DFT results

B for Si in plane 2 (site 4, with 3 Ti and 3 Si as neighbours) at a contact of amorphous Ti0.50Si0.50 on Si, sample 14
functional: HSE06 (our DFT code, unrelaxed)
segregation energy relative to the bulk: -0.88 eV
change in electron Schottky barrier height: 0.126 eV

As for Si in plane 4 (site 4, with 4 Si as neighbours) at a contact of amorphous Ti0.50Si0.50 on Si, sample 15
functional: r2SCAN (our DFT code, on VASP's structure)
segregation energy relative to the bulk: -0.47 eV
change in electron Schottky barrier height: -0.678 eV

Sb_Si in the film at the a-Ti0.50Si0.50/Si interface (wide sample 6, site 22, coordination: 5 Ti, 2 Si)
functional: r2SCAN (our DFT code, on VASP's structure, spin orbit: False)
segregation energy relative to the bulk: -0.45 eV
change in electron Schottky barrier height: -0.019 eV